Calculated properties

Within GGA-PBEsol, the Cu<sub>i</sub> defect in tetragonal CuAl<sub>2</sub> [#140] (remark: the same calculation in r2SCAN missed its lab check on diffusion in compounds) is found to have a migration barrier in the basal plane of 1.24 eV, an activation energy for diffusion in the basal plane (formation + migration), stoichiometric crystal at 300 °C of 2.46 eV, an activation energy for migration along [001] of 0.65 eV and a c-axis diffusion activation energy Q, E<sub>f</sub> + E<sub>m</sub>, stoichiometric composition at 300 °C of 1.86 eV.
Zn migration by the vacancy mechanism in TaC [Fm-3m] (on C's site, paired with a vacancy of C) was studied in RPBE on r2SCAN geometries (remark: not checked against measurements; activation energies built on it missed their lab check), where its E<sub>m</sub> (3D) equals 2.91 eV and its highest transition-state energy among the impurity hops, referenced to the ground-state impurity–vacancy complex equals 2.91 eV.
Mg interstitial migration in cubic CoSi<sub>2</sub> [#225] was studied in PBEsol on r2SCAN geometries (remark: not checked against measurements), where its E<sub>m</sub> (3D) equals 2.59 eV and its formation energy of the highest transition state for Mg migration, referenced to bulk Mg equals 3.98 eV.
Cu interstitial migration in tetragonal TiAlN<sub>2</sub> [#141] (an ordered alloy) was studied in optB86b-vdW on r2SCAN geometries (remark: not checked against measurements), where its E<sub>m</sub> (3D) equals 0.95 eV and its formation energy of the highest transition state for Cu migration, referenced to bulk Cu equals 8.54 eV.